First-principles data

DFT-r2SCAN gives a Ga atom (neighbours O at 1.83, 1.84 and 1.92 Å; H at 1.62 Å; nearest metal In at 3.08 Å; 1.62 Å from the defect) at an O vacancy holding one H (charge +1; as H on metal; the missing O was bonded to 2 In and 1 Ga; nearest metals Ga at 1.8 Å, In at 2.2 Å, In at 3.0 Å, Ga at 3.7 Å and Ga at 3.7 Å) in amorphous InGaZnO₄ (remark: such values missed their lab check; a learned potential made the glass; the sign means little, as η is near 1) a C_Q(⁷¹Ga) of -17.1 MHz and an EFG tensor asymmetry of 0.88.